DFT results

DFT (r2SCAN) gives Ta3CoB5 (Amm2) a density of 12.25 g/cm³, an energy above competing phases of 98 meV/atom, a cohesive energy of 7.24 eV/atom and a states at Fermi level of 0.26 per eV per atom.

r2SCAN+rVV10 with HSE06 band edges predicts that ML WSi2N4 on a VS2 electrode (remark: this method failed a lab check: a barrier's change between two contacts, against spectra) has an electron barrier of 2.34 eV and a hole barrier of 0.355 eV.

HSE06 + spin-orbit coupling predicts that the InGaAs (In fraction 0.4375)/In0.1875Al0.8125As0.75Sb0.25 heterojunction, pseudomorphic on In0.875Al0.125As(001) has an electron barrier from the first layer into the second of 0.931 eV, a hole barrier from the first layer into the second of 0.183 eV, a calculated first layer's gap of 0.304 eV and a calculated second layer's gap of 1.42 eV.

r2SCAN+rVV10 gives Ta6CN2 (P-31c) a net moment of 0.00 μB/atom.

r2SCAN+rVV10 gives Si2N2O (010)/hexagonal BN (0001) a work of separation of 0.364 J/m², a shortest distance across of 1.60 Å and an interface dipole of 0.407 eV.

r2SCAN+rVV10 gives Nb2Se (100)/NaCl (110), coincidence cell 2 a shortest distance across of 2.69 Å and an interface dipole of 0.965 eV.

r2SCAN+rVV10 gives NaCl (100)/CuInSe2 (101), coincidence cell 3 a work of separation of 0.176 J/m², a shortest distance across of 2.64 Å and an interface dipole of -0.621 eV.

r2SCAN+rVV10 gives Fm-3m MgO(100) on Pm-3m Mg3NF3(100) a work of separation of 2.10 J/m², a shortest distance across of 2.11 Å and an interface dipole of -0.827 eV.